GGA-PBEsol gives CuAg₃P₄Se₄ [#6] an energy of mixing from CuPSe and AgPSe in the Pnma structure of 6.939 meV/atom.